When the dissociation of gaseous Ni(CO)3(OH2) into Ni(CO)2(OH2) and CO is calculated with ωB97M-V//ωB97X-D3(BJ) (remark: not checked against measurements), the bond dissociation energy at 0 K is 0.96 eV.
When the gas-phase dissociation SiH(OMe)2 → SiH(OMe) + OCH3 is calculated with ωB97M-V//ωB97X-D3(BJ) (remark: not checked against measurements), the bond dissociation energy at 0 K is 3.14 eV.
When the gas-phase dissociation Rh(allyl)(CO)2 → Rh(CO)2 + allyl is calculated with ωB97M-V//ωB97X-D3(BJ) (remark: not checked against measurements), the bond dissociation energy at 0 K is 3.25 eV.
When the gas-phase dissociation AsCl2(SMe) → AsCl(SMe) + Cl is calculated with PBE0-D3(BJ)//ωB97X-D3(BJ) (remark: not checked against measurements), the bond dissociation energy at 0 K is 3.19 eV.
We ran CCSD(T)//ωB97X-D3(BJ) on the gas-phase dissociation HfF2(NMe2) → HfF(NMe2) + F (remark: not checked against measurements) and found that its bond dissociation energy at 0 K is 6.63 eV.
When the reaction AsH2(g) → AsH(g) + H(g) is calculated with ωB97M-V//ωB97X-D3(BJ) (remark: not checked against measurements), the bond dissociation energy at 0 K is 2.93 eV.
When the gas-phase dissociation SiCl3(dmae) → SiCl2(dmae) + Cl (dmae: 2-dimethylaminoethoxo) is calculated with PBE0-D3(BJ)//ωB97X-D3(BJ) (remark: not checked against measurements), the bond dissociation energy at 0 K is 4.38 eV.
When the reaction CClI3(g) → CI3(g) + Cl(g) is calculated with r²SCAN-D4//ωB97X-D3(BJ) (remark: not checked against measurements), the bond dissociation energy at 0 K is 2.60 eV.
When the gas-phase dissociation ZnMe(OH) → ZnMe + OH is calculated with CCSD(T)//ωB97X-D3(BJ) (remark: not checked against measurements), the bond dissociation energy at 0 K is 4.51 eV.
We ran B2GP-PLYP-D3(BJ)//ωB97X-D3(BJ) on the gas-phase dissociation SiCl2(OMe2) → SiCl(OMe2) + Cl (remark: not checked against measurements) and found that its bond dissociation energy at 0 K is 4.38 eV.
We ran PBE0-D3(BJ)//ωB97X-D3(BJ) on the gas-phase dissociation SiMe2Ph → SiMePh + CH3 (remark: not checked against measurements) and found that its bond dissociation energy at 0 K is 2.80 eV.
We ran PBE0-D3(BJ)//ωB97X-D3(BJ) on the reaction TiF(OH)2(g) → Ti(OH)2(g) + F(g) (remark: not checked against measurements) and found that its bond dissociation energy at 0 K is 6.23 eV.